B2GP-PLYP-D3(BJ)//ωB97X-D3(BJ) gives the gas-phase EI fragmentation OsO₃F₂ + e⁻ → [OsO₃F]⁺ + F + 2e⁻ (remark: not checked against measurements) a thermochemical threshold energy at 0 K of 12.43 eV.
HISS gives interstitial F in a non-crystalline In-Ga-Zn mixed oxide (In:Ga:Zn = 4:1:1 by moles of metal) (fluoride site in the -1 state, F–cation distances 2.05 Å (Zn) and 2.19 Å (In), EF at the CB edge, ref. ½F₂) (remark: a learned potential made the glass; not checked against measurements; one site in one model) a formation energy (charge -1) of -3.47 eV.
transition-state theory on rev-vdW-DF2//r²SCAN+rVV10 predicts that (cyclopentadienyl)trimethoxohafnium adsorbed on a full inhibitor layer of (dimethylamino)trimethylsilane (bound by SiMe3(NMe2) → SiC5H14N* + ½ H2; 2.0 per nm²) on clean W(110) surface (supercell area of 1.48 nm²) (remark: not checked against measurements; with estimated vibrations) has a log10 of the rate constant of molecular desorption in s⁻¹ (150 °C) of 12.6.
CCSD(T)//PBE0-D3(BJ) predicts that the gas-phase reaction SiI3OCH(CH3)2 → CH3CHCH2 + SiI3OH (remark: the same calculation in ωB97M-V missed its lab check on main-group barriers) has an activation enthalpy at 298 K (one step) of 224.7 kJ/mol.
r²SCAN+rVV10//rev-vdW-DF2 predicts that MoOBr(a) → MoBr(a) + O(a) on the Mo(110) facet (remark: the same calculation in rev-vdW-DF2 missed its lab check; further bonds break past the saddle) has an activation barrier from the adsorbed reactant of 0.33 eV.
ωB97M-V/C-PCM//B3LYP-D4 predicts that the aqueous cleavage of the Si-O bond of SiH2(OH)-OSiH3 (a cluster model of hydrogen silsesquioxane) by HF2⁻ (3 further explicit waters, etchant at 1 mol/L, associative path) (remark: this method missed its lab check; the change with temperature is unreliable) has a log10 of the Eyring rate per bond in s⁻¹ (80 °C, 1 mol/L of etchant) of 4.9.
r²SCAN+rVV10 gives the band of the antisymmetric Si-H stretch of SiH3 bonded to Si (2 modes per cell) at the reacting site before the step Si2H5* → SiH* + SiH4(g) (at two bonded surface atoms (Si-Si2H5 and Si-H)) on otherwise H-terminated Si(110) (simulation cell of 1.3 nm²) a harmonic wavenumber of the band's lowest mode of 2216 cm-1 and a harmonic wavenumber of the band's highest mode of 2221 cm-1.
r²SCAN+rVV10 on rescaled r²SCAN geometries gives the bound C–vacancy pair, with the vacancy on the Al site, in Al1 Os1 (Pm-3m) (C coordinated by 4 Os and 1 Al, vacancy formation energy included, C from CH₄ releasing H₂, removed Al referenced to elemental Al) (remark: not checked against measurements) a solution energy (without zero-point energy) of 5.32 eV and a solution energy (with zero-point energy from r2SCAN) of 4.76 eV.
LDA gives a (100) superlattice of rutile TiO2 and ZrO2 (5 and 1 cation planes in turn, stress-free, space group P2, the ideal rutile cell's axes) (remark: the same calculation in r2SCAN+rVV10 missed its lab check; the rutile cell can't hold a distortion that may lower it; functionals disagree on how polar it is; the cell is polar, so this may be a frozen ferroelectric's response; its symmetry isn't settled; undoped rutile TiO2 comes out much too soft) a soft-mode frequency along a of 128 cm-1, a soft-mode frequency along b of 128 cm-1, a soft-mode frequency along c of 18 cm-1, a soft-mode share of the ionic permittivity along a of 0.22, a soft-mode share of the ionic permittivity along b of 0.54 and a soft-mode share of the ionic permittivity along c of 0.99.
RPBE gives the exchange of a host Ru atom with a neighboring Ru vacancy in Al3 Ru2 (I4/mmm) (d = 3.02 Å, Δ(x, y, z) = (0, 0, -0.21) in fractional coordinates) (remark: not checked against measurements) an energy barrier of 1.96 eV.
r²SCAN+rVV10 predicts that PH3 adsorbed on amorphous Al2O3 with 7.2 F per nm² (coverage 0.90 per nm², intact) (remark: not checked against measurements; one small patch, and a learned potential made the glass; the surface is metastable, as it has a lower form) has an adsorption energy (negative if bound) of -0.86 eV.
rev-vdW-DF2 gives the reaction N2H4* → 2 NH2* on Rh(111) precovered with 6.0 Cl per nm² (1.01 nm² cell) (remark: the barrier may be too low, as DFT didn't follow the whole path) a N-N distance in the transition state (breaking bond) of 2.72 Å, a magnitude of the transition state's imaginary frequency (rigid slab) of 248 cm-1, a net Bader charge on the adsorbate in the transition state of -0.26 e and a zero-point correction to the forward barrier of -0.21 eV.
HSE06-D3//r²SCAN+rVV10 predicts that H₂O₂ on the (0001) face of low-quartz SiO₂ bearing 9.7 geminal silanol groups per nm² (0.70 intact molecules per nm²) (remark: the same calculation in r2SCAN+rVV10 missed its lab check) has an adsorption energy (negative if bound) of -0.55 eV.
ωB97X-D3(BJ) predicts that gaseous SnFCl (name: chlorofluorotin) has a Hirshfeld charge on the Sn atom of 0.57 e, a Hirshfeld charge on the F atom of -0.32 e and a Hirshfeld charge on the Cl atom of -0.24 e.
G0W0@r²SCAN + r²SCAN relaxation energies predicts that Cuᵢ in magnesium aluminium oxide spinel (Fd-3m) (remark: a lower state may be missing; less sure for a partly filled d or f shell; the host's gap may be too narrow; not converged with the cell's size; not checked against measurements) has a transition level above valence band (+2/+1) of 3.27 eV.
r2SCAN predicts that lanthanum on a copper site at a coherent twin boundary (CTB) on (111) in copper (Cu) (Fm-3m) (remark: this method missed its lab check) has a change in the fault energy per 1% of sites (estimated for a dilute random solution) of -2.8 mJ/m².
r2SCAN predicts that an O atom (bonded to 1 Ga and 2 Zn; 3.67 Å from the defect) at an O vacancy (charge +2; the missing O was bonded to 1 Ga and 3 Zn; nearest metals Zn at 2.3 Å, Zn at 2.4 Å, Ga at 2.7 Å, Zn at 2.7 Å and Zn at 3.2 Å) in amorphous gallium zinc oxide with an atomic Ga:Zn ratio of 1:5 (remark: such values missed their lab check; a learned potential made the glass) has a quadrupole coupling C_Q of ¹⁷O of -5.02 MHz and a field-gradient asymmetry η of 0.89.
B2GP-PLYP-D3(BJ)//ωB97X-D3(BJ) gives the gas-phase dissociative ionization e⁻ + ZrCl4(PMe3) → ZrCl3(PMe3) + Cl⁺ + 2 e⁻ (remark: not checked against measurements) a thermochemical threshold energy at 0 K of 17.64 eV.
PBE0-D3(BJ) gives the gas-phase reaction SiCl(OH)3 → Si(OH)3 + Cl a Si-Cl distance to the leaving ligand in the reactant of 2.059 Å, a total Wiberg-Mayer bond order to the leaving ligand of 0.84, a relaxed force constant of the bond that breaks of 266 N/m, a Bader charge on the leaving ligand in the reactant of -0.79 e and an electronic dissociation energy to unrelaxed fragments of 494 kJ/mol.
r2SCAN gives an O atom (neighbours Ga at 1.91 Å (which has 5 O), In at 2.16 Å (4 O), In at 2.20 Å (5 O); 4.4 Å from the defect) at an O vacancy holding one H (charge 0; as H on metal; the missing O was bonded to 1 In, 1 Ga and 1 Zn; nearest metals Ga at 1.8 Å, Zn at 2.1 Å, In at 2.5 Å, Zn at 2.7 Å and Zn at 3.2 Å) in am-InGaZnO₄ (remark: not checked against measurements; a learned potential made the glass; it may ionize in a larger cell; this form is never the stable one in HSE06) an isotropic ¹⁷O hyperfine coupling of -53.6 MHz, a principal ¹⁷O hyperfine value (smallest in size) of -40.3 MHz, a principal ¹⁷O hyperfine value (middle in size) of -40.8 MHz and a principal ¹⁷O hyperfine value (largest in size) of -79.7 MHz.
r²SCAN+rVV10 predicts that a two-dimensional SnTe monolayer with the SnS-type lattice (at -2% strain along the zigzag axis with the other axis held, uniform polarization reversal at fixed lattice) (remark: not checked against measurements) has a switching barrier of 10.94 meV per 4-atom cell.
PBE0-D3(BJ) on r²SCAN+rVV10 geometries gives one H2 molecule in organosilicate glass (SiCOH) with CH3/Si = 1/3 (Si₃₀C₁₀O₅₅H₃₀ model) (remark: not checked against measurements; the glass is a bond-switching model; in some cells the gas only turns or shifts at the saddle, or the top is approximate, as no saddle converged) a barrier to permeation (highest point of the easiest path through the glass, relative to the free gas, median over 5 cells) of 0.15 eV and a barrier to diffusion (highest point of the easiest path through the glass, relative to the lowest site, median over 5 cells) of 0.29 eV.
r2SCAN predicts that an O atom (neighbours Ga at 1.82 Å (which has 3 O), Ga at 1.86 Å (4 O), Ga at 2.35 Å (5 O); 2.84 Å from the defect) at an O vacancy holding one H (charge 0; as H on metal; the missing O was bonded to 3 Ga and 1 Zn; nearest metals Ga at 1.6 Å, Ga at 1.9 Å, Ga at 2.3 Å, Zn at 2.7 Å and Ga at 3.4 Å) in amorphous gallium zinc oxide with an atomic Ga:Zn ratio of 5:1 (remark: a learned potential made the glass; this form is never the stable one in HSE06) has a net s spin on the atom (in its PAW sphere) of 0.008 electrons and a net p spin on the atom (in its PAW sphere) of 0.105 electrons.
rev-vdW-DF2 gives gaseous Ti(C8H13O3)2(OiPr)2 (C8H13O3 has SMILES CC([O-])=CC(=O)OC(C)(C)C) (from the crystal with space group C2/c, 2 formula units per primitive cell, hypothetical packing copied from the Zr analogue, an ordered model of a disordered crystal) a dipole moment of 3.87 D and a mean Ti-O bond length of 1.979 Å.
r2SCAN predicts that an O atom (bonded to 3 Ga; 3.24 Å from the defect) at an O vacancy holding one H (charge -1; as H on metal; the missing O was bonded to 1 In, 1 Ga and 2 Zn; nearest metals Zn at 1.4 Å, Ga at 1.6 Å, Zn at 2.3 Å, In at 2.4 Å and Ga at 3.4 Å) in a-InGaZnO (In:Ga:Zn = 1:3:2) (remark: not checked against measurements; a learned potential made the glass; it may ionize in a larger cell; metals trap two of the electrons, and in HSE06 such forms are almost never as stable as charge +1; without the cell's charged background, about 0.2 eV higher per unit of positive charge; with the core hole its sign may differ) has an initial-state O 1s binding-energy shift (relative to its element's mean in the defect-free film) of 0.70 eV and an initial-state O 1s binding-energy shift (relative to the same atom without the defect) of -0.04 eV.
HSE06 on r²SCAN+rVV10 geometries gives w-ZnO:Mg with Mg at 25% of cation sites (σ = 0, Zn₃₆Mg₁₂O₄₈ SQS (one configuration), homogeneous P reversal, wurtzite → h-BN-like → inverted wurtzite) a calculated band gap (at the transition state) of 3.20 eV.
rev-vdW-DF2 predicts that COH* on tetragonal MoSi₂(110) (Mo/Si termination) has a net Bader charge on the adsorbate of -1.57 e, a work function change on adsorption (one adsorbate per 1.25 nm²) of -0.03 eV and a highest harmonic wavenumber of the adsorbate of 3590 cm-1.
PBE0-D3(BJ) gives gaseous WCl(OH)5 a W-Cl distance (centre to ligand) of 2.430 Å, a shortest W-O distance (centre to ligand) of 1.857 Å, a longest W-O distance (centre to ligand) of 1.928 Å, an intrinsic atomic orbital charge on the central W of 2.03 e and a Bader charge on the central W of 3.19 e.
ωB97M-V//ωB97X-D3(BJ) predicts that an intermediate of the gas-phase ligand exchange Ni(EtCp)2 + AlH3 → NiH(EtCp) + AlH2(EtCp) (total spin 1, having the pre-existing bonds as well as the new ones) (remark: not checked against measurements) has an enthalpy at 298 K relative to the separated reactants of -65.6 kJ/mol.
ωB97X-D3(BJ) gives gaseous RuH2(CO)2 (name: dicarbonyldihydridoruthenium) a Hirshfeld charge on the Ru atom of 0.25 e, a Hirshfeld charge on each H atom of -0.07 e and a Hirshfeld charge on each carbonyl ligand of -0.06 e.
B2GP-PLYP-D3(BJ)//ωB97X-D3(BJ) predicts that the gas-phase dissociative electron attachment e⁻ + CuCl(SMe2) → CuCl⁻ + Me2S (remark: not checked against measurements) has a thermochemical threshold energy at 0 K of 0.56 eV.
r²SCAN+rVV10//rev-vdW-DF2 gives the (001) surface plane of tantalum trialuminide (Al₃Ta) (I4/mmm) (outer planes as cut: Al2/AlTa/Al2/AlTa at depths of 0.0/2.1/4.3/6.4 Å, axes: 3.8 × 3.8 × 8.6 Å) (remark: not checked against measurements) a surface energy (at mid-range chemical potentials) of 2.02 J/m².